Simulation summary

crystal & space group & case & theory & lowest optical phonon at the zone centre (negative if imaginary) [cm⁻¹] \\
\hline
Nb$_{3}$W & Pm$\bar{3}$n & applied [001]–[110] shear of +2.25% & PET-OMat-S (machine-learned potential) & 103.7 \\